Computed values

Compound & Case & Method & Result \\
\hline
gas-phase reaction CH3C(O)OH + Si(OCH3)(OSiH3)3 → CH3OH + Si(OSiH3)3(OC(O)(CH3)) & second reactant: a molecular model of a methoxy group; surface modeled: silica & ωB97X-D3(BJ) & H-O distance (new bond in the first product) 0.96 Å; H-O Mayer bond order (new bond in the first product) 0.98; Si-O distance (new bond in the second product) 1.68 Å; Si-O Mayer bond order (new bond in the second product) 1.11; Hirshfeld charge on the Si at the reaction site in the second product 0.62 e \\
the reactant complex of the gas-phase reaction Mo(CO)5 + Si(OH)(NH2)3 → MoH(OSi(NH2)3)(CO)5 & singlet; second reactant: a molecular model of a silanol on nitride; surface modeled: silicon nitride & ωB97X-D3(BJ) & H-O distance (bond that the reaction breaks) 0.96 Å; H-O Mayer bond order (bond that the reaction breaks) 0.92; Mo-H distance (bond that the reaction forms) 3.24 Å; Mo-H Mayer bond order (bond that the reaction forms) 0.00; Mo-O distance (bond that the reaction forms) 3.74 Å; Mo-O Mayer bond order (bond that the reaction forms) 0.00 \\
reactant complex of the gas-phase reaction MoCp2 + SiH3OH → MoH(OSiH3)Cp2 & triplet; second reactant: a molecular model of a lone silanol, in its smallest model; surface modeled: silica & ωB97X-D3(BJ) & H-O distance (bond that the reaction breaks) 0.97 Å; H-O Mayer bond order (bond that the reaction breaks) 0.89; Mo-H distance (bond that the reaction forms) 2.69 Å; Mo-H Mayer bond order (bond that the reaction forms) 0.05; Mo-O distance (bond that the reaction forms) 3.63 Å; Mo-O Mayer bond order (bond that the reaction forms) 0.00 \\
the reactant complex of the gas-phase reaction Ru(cymene) + Si(OH)(NH2)3 → RuH(OSi(NH2)3)(cymene) & triplet; second reactant: a molecular model of a silanol on nitride; surface modeled: silicon nitride; cymene: p-cymene & ωB97X-D3(BJ) & H-O distance (bond that the reaction breaks) 0.97 Å; H-O Mayer bond order (bond that the reaction breaks) 0.88; Ru-H distance (bond that the reaction forms) 2.67 Å; Ru-H Mayer bond order (bond that the reaction forms) 0.05; Ru-O distance (bond that the reaction forms) 3.34 Å; Ru-O Mayer bond order (bond that the reaction forms) 0.00 \\